MACE-MPA-0 (machine-learned potential) predicts that tetragonal AlTlSrSe₄ (P4/nbm) has a cell volume per atom of 30.6 Å³ per atom. LDA predicts that tetragonal AgUSb₂ (P4/nmm) has a cell volume per atom of 22.4 Å³ per atom. r²SCAN+D3(BJ) gives In4Bi2Se9 (P-1) a cell volume per atom of 26.8 Å³ per atom. PBEsol predicts that monoclinic ordered Ta₈Al₀.₅Ga₀.₅ (C2/m) (external pressure of 5 GPa) has a cell volume per atom of 17.0 Å³ per atom. r²SCAN+rVV10 gives MgScAlHfO6 (R3) a cell volume per atom of 10.6 Å³ per atom. HSE06 gives rhombohedral VIn₃O₇ (R3m) a cell volume per atom of 14.8 Å³ per atom. EAM (force field) gives Ta5W3 (R32) (+2% uniaxial strain along [0001]) a cell volume per atom of 17.5 Å³ per atom. HISS gives monoclinic PbSnPd₆In₄ (C2/m) a cell volume per atom of 17.9 Å³ per atom.